r2SCAN+U+rVV10 predicts that Cl5CuTe (P4/n, no. 85) has a mean atomic volume of 25.3 Å3/atom.

r2SCAN meta-GGA gives O9Sc2Ti3 (Cmc21, no. 36) a mean atomic volume of 12.0 Å3/atom.

r2SCAN+U gives BaPb2Co3Ge3O12 (P63) a mean atomic volume of 15.2 Å3/atom.

r2SCAN meta-GGA gives Zr2V3Al (P63/mmc) a mean atomic volume of 17.5 Å3/atom.